Calculated properties

a-InGaZnO4 (cooling rate 3 K/ps), O atom (bonded to 1 In and 2 Ga at 1.89 to 2.09 Å), defect-free, quenched sample 8 by HSE06 on r2SCAN geometries (remark: such values missed their lab check; a learned potential made the glass) → quadrupole coupling C_Q of ¹⁷O 4.04 MHz